Simulation summary

trigonal sodium lithium tantalum sulfide (NaLiTa2S4) in P-3m1, -1.5% biaxial strain in the (0001) plane by mBEEF → elastic strain energy 4.516 meV atom⁻¹, average of the two in-plane principal stresses (tension taken as positive) -3.820 GPa
common salt, +0.8% biaxial strain in the (110) plane by LDA → elastic strain energy 0.472 meV atom⁻¹, average of the two in-plane principal stresses (tension taken as positive) 0.461 GPa
InGa2N3 in I-4m2, +1.5% uniaxial strain along [001] by PBEsol → elastic strain energy 1.201 meV atom⁻¹, uniaxial stress σ (positive in tension) 2.116 GPa
cubic scandium nickel arsenide (ScNiAs) in F-43m, -1.5% biaxial strain in the (001) plane by AM05 → elastic strain energy 5.781 meV atom⁻¹, average of the two in-plane principal stresses (tension taken as positive) -3.932 GPa
α-Zn2V2O7 in C2/c, +2.25% shear strain between [010] and [100] by PET-MAD-S 1.6 (machine-learned potential) → elastic strain energy 0.523 meV atom⁻¹, shear stress σ_s 0.555 GPa
tetragonal potassium azide, -3% uniaxial strain along [100], other dimensions held by LDA → elastic strain energy 2.876 meV atom⁻¹, uniaxial stress σ (positive in tension) -2.135 GPa
Au3VSe4 in P-43m, -0.75% biaxial strain in the (110) plane by PBEsol → elastic strain energy 0.532 meV atom⁻¹, average of the two in-plane principal stresses (tension taken as positive) -0.440 GPa
tetragonal zirconium titanium platinum silicide (ZrTiPt2Si2) in P-4m2, -4.5% biaxial strain in the (001) plane, other dimensions held by LDA → elastic strain energy 98.98 meV atom⁻¹, average of the two in-plane principal stresses (tension taken as positive) -22.18 GPa